{"compound": "CH2CH* + O* -> C2H2* + OH* on Mo (111)", "method": "rev-vdW-DF2", "remark": "this method missed its lab check", "E_act vs. separately adsorbed reactants [eV]": 1.04}
{"compound": "the reaction Ru(Me-amd)2(CO)2* + H* → Ru(Me-amd)(CO)2* + HMe-amd* on Ru(0001)", "system": "HMe-amd: N,N'-dimethylacetamidine, Me-amd: N,N'-dimethylacetamidinate", "method": "RPBE//rev-vdW-DF2", "remark": "the saddle is only one stage's, and another may be higher; DFT didn't follow the whole path", "E_act vs. separately adsorbed reactants [eV]": 0.63}